First-principles data

crystal & symmetry & system & method & result \\
\hline
TlSeS & C2/c, #15 & (100) surface & r2SCAN+rVV10 & ionization potential 4.96 eV \\
Zn$_3$MnSe$_4$ & P-43m, #215 & - & r2SCAN & formation energy per atom -0.86 eV atom⁻¹ \\